Simulation summary

binary-encounter-Bethe (BEB) theory on Hartree-Fock orbitals with an ωB97M-V threshold predicts that gaseous Co(SiH3) (name: (silyl)cobalt) (remark: not checked against measurements; Hartree-Fock's electronic state may differ from DFT's) has an electron-impact TICS at 8 eV of 0.0183 Å², an electron-impact TICS at 10 eV of 0.416 Å², an electron-impact TICS at 12 eV of 1.03 Å², an electron-impact TICS at 15 eV of 2.36 Å², an electron-impact TICS at 20 eV of 4.29 Å² and an electron-impact TICS at 30 eV of 6.66 Å². binary-encounter-Bethe (BEB) theory on Hartree-Fock orbitals with an ωB97M-V threshold predicts that gaseous Sn(NMe2)3 (name: tris(dimethylamido)tin) (remark: not checked against measurements) has an electron-impact TICS at 8 eV of 0.196 Å², an electron-impact TICS at 10 eV of 0.820 Å², an electron-impact TICS at 12 eV of 1.91 Å², an electron-impact TICS at 15 eV of 4.19 Å², an electron-impact TICS at 20 eV of 9.83 Å² and an electron-impact TICS at 30 eV of 18.4 Å². binary-encounter-Bethe (BEB) theory on Hartree-Fock orbitals with an ωB97M-V threshold predicts that gaseous Hf(NMe2)(OH)3 (name: (dimethylamido)trihydroxohafnium) (remark: not checked against measurements; Hartree-Fock's electronic state may differ from DFT's) has an electron-impact TICS at 8 eV of 0.00174 Å², an electron-impact TICS at 10 eV of 0.397 Å², an electron-impact TICS at 12 eV of 0.771 Å², an electron-impact TICS at 15 eV of 2.01 Å², an electron-impact TICS at 20 eV of 5.36 Å² and an electron-impact TICS at 30 eV of 10.7 Å². binary-encounter-Bethe (BEB) theory on Hartree-Fock orbitals with an ωB97M-V threshold predicts that gaseous AlH(nPr) (name: hydrido(propyl)aluminium) (remark: not checked against measurements) has an electron-impact TICS at 8 eV of 0.252 Å², an electron-impact TICS at 10 eV of 0.746 Å², an electron-impact TICS at 12 eV of 1.35 Å², an electron-impact TICS at 15 eV of 2.68 Å², an electron-impact TICS at 20 eV of 5.50 Å² and an electron-impact TICS at 30 eV of 9.23 Å². binary-encounter-Bethe (BEB) theory on Hartree-Fock orbitals with an ωB97M-V threshold gives gaseous CClI2 (name: chlorodiiodomethyl radical) (remark: not checked against measurements) an electron-impact TICS at 8 eV of 0.0324 Å², an electron-impact TICS at 10 eV of 0.319 Å², an electron-impact TICS at 12 eV of 1.38 Å², an electron-impact TICS at 15 eV of 3.80 Å², an electron-impact TICS at 20 eV of 7.45 Å² and an electron-impact TICS at 30 eV of 11.8 Å². binary-encounter-Bethe (BEB) theory on Hartree-Fock orbitals with an ωB97M-V threshold predicts that gaseous Bi(NH2) (name: amidobismuth) (remark: not checked against measurements) has an electron-impact TICS at 8 eV of 0.105 Å², an electron-impact TICS at 10 eV of 0.802 Å², an electron-impact TICS at 12 eV of 1.64 Å², an electron-impact TICS at 15 eV of 2.91 Å², an electron-impact TICS at 20 eV of 4.57 Å² and an electron-impact TICS at 30 eV of 6.56 Å². binary-encounter-Bethe (BEB) theory on Hartree-Fock orbitals with an ωB97M-V threshold gives gaseous GaH(OH2) (name: aquahydridogallium) (remark: not checked against measurements) an electron-impact TICS at 8 eV of 0.101 Å², an electron-impact TICS at 10 eV of 0.811 Å², an electron-impact TICS at 12 eV of 1.43 Å², an electron-impact TICS at 15 eV of 2.32 Å², an electron-impact TICS at 20 eV of 3.61 Å² and an electron-impact TICS at 30 eV of 5.24 Å². binary-encounter-Bethe (BEB) theory on Hartree-Fock orbitals with an ωB97M-V threshold predicts that gaseous Cr(CO)4 (name: tetracarbonylchromium) (remark: not checked against measurements; Hartree-Fock's electronic state may differ from DFT's) has an electron-impact TICS at 8 eV of 0.0231 Å², an electron-impact TICS at 10 eV of 0.334 Å², an electron-impact TICS at 12 eV of 0.829 Å², an electron-impact TICS at 15 eV of 1.49 Å², an electron-impact TICS at 20 eV of 3.31 Å² and an electron-impact TICS at 30 eV of 7.58 Å². binary-encounter-Bethe (BEB) theory on Hartree-Fock orbitals with an ωB97M-V threshold predicts that gaseous SnMe2(vinyl) (name: dimethyl(vinyl)tin) (remark: not checked against measurements) has an electron-impact TICS at 8 eV of 0.189 Å², an electron-impact TICS at 10 eV of 0.618 Å², an electron-impact TICS at 12 eV of 1.53 Å², an electron-impact TICS at 15 eV of 3.12 Å², an electron-impact TICS at 20 eV of 6.62 Å² and an electron-impact TICS at 30 eV of 11.3 Å². binary-encounter-Bethe (BEB) theory on Hartree-Fock orbitals with an ωB97M-V threshold gives gaseous Ti(NH2)(NMe2) (name: amido(dimethylamido)titanium) (remark: not checked against measurements; Hartree-Fock's electronic state may differ from DFT's; a structure keeps a stray imaginary mode) an electron-impact TICS at 8 eV of 0.334 Å², an electron-impact TICS at 10 eV of 0.807 Å², an electron-impact TICS at 12 eV of 1.63 Å², an electron-impact TICS at 15 eV of 3.09 Å², an electron-impact TICS at 20 eV of 6.07 Å² and an electron-impact TICS at 30 eV of 10.3 Å². binary-encounter-Bethe (BEB) theory on Hartree-Fock orbitals with an ωB97M-V threshold predicts that gaseous Hf(OEt)2 (name: diethoxohafnium) (remark: not checked against measurements; Hartree-Fock's electronic state may differ from DFT's) has an electron-impact TICS at 8 eV of 0.823 Å², an electron-impact TICS at 10 eV of 1.85 Å², an electron-impact TICS at 12 eV of 2.65 Å², an electron-impact TICS at 15 eV of 4.33 Å², an electron-impact TICS at 20 eV of 7.91 Å² and an electron-impact TICS at 30 eV of 13.2 Å². binary-encounter-Bethe (BEB) theory on Hartree-Fock orbitals with an ωB97M-V threshold predicts that gaseous Fe(dmbd)(CO)2 (name: dicarbonyl(2,3-dimethylbutadiene)iron) (remark: not checked against measurements; Hartree-Fock's electronic state may differ from DFT's; a ground state's spin is unsure) has an electron-impact TICS at 8 eV of 0.106 Å², an electron-impact TICS at 10 eV of 0.715 Å², an electron-impact TICS at 12 eV of 1.39 Å², an electron-impact TICS at 15 eV of 2.65 Å², an electron-impact TICS at 20 eV of 6.31 Å² and an electron-impact TICS at 30 eV of 13.0 Å². binary-encounter-Bethe (BEB) theory on Hartree-Fock orbitals with an ωB97M-V threshold predicts that gaseous Ru(OMe) (name: methoxoruthenium) (remark: not checked against measurements; Hartree-Fock's electronic state may differ from DFT's) has an electron-impact TICS at 8 eV of 0.0441 Å², an electron-impact TICS at 10 eV of 0.390 Å², an electron-impact TICS at 12 eV of 1.13 Å², an electron-impact TICS at 15 eV of 2.47 Å², an electron-impact TICS at 20 eV of 4.82 Å² and an electron-impact TICS at 30 eV of 7.91 Å². binary-encounter-Bethe (BEB) theory on Hartree-Fock orbitals with an ωB97M-V threshold predicts that gaseous SnMe3(Me-amd) (name: (N,N'-dimethylacetamidinato)trimethyltin) (remark: not checked against measurements) has an electron-impact TICS at 8 eV of 0.110 Å², an electron-impact TICS at 10 eV of 0.568 Å², an electron-impact TICS at 12 eV of 1.56 Å², an electron-impact TICS at 15 eV of 3.72 Å², an electron-impact TICS at 20 eV of 9.71 Å² and an electron-impact TICS at 30 eV of 18.4 Å². binary-encounter-Bethe (BEB) theory on Hartree-Fock orbitals with an ωB97M-V threshold gives gaseous InMeBr (name: bromo(methyl)indium) (remark: not checked against measurements) an electron-impact TICS at 8 eV of 0.0241 Å², an electron-impact TICS at 10 eV of 0.333 Å², an electron-impact TICS at 12 eV of 1.16 Å², an electron-impact TICS at 15 eV of 2.84 Å², an electron-impact TICS at 20 eV of 5.54 Å² and an electron-impact TICS at 30 eV of 8.67 Å². binary-encounter-Bethe (BEB) theory on Hartree-Fock orbitals with an ωB97M-V threshold gives gaseous HfCl3(NH3) (name: amminetrichlorohafnium) (remark: not checked against measurements; Hartree-Fock's electronic state may differ from DFT's) an electron-impact TICS at 8 eV of 0.201 Å², an electron-impact TICS at 10 eV of 0.540 Å², an electron-impact TICS at 12 eV of 0.823 Å², an electron-impact TICS at 15 eV of 2.90 Å², an electron-impact TICS at 20 eV of 6.85 Å² and an electron-impact TICS at 30 eV of 11.9 Å².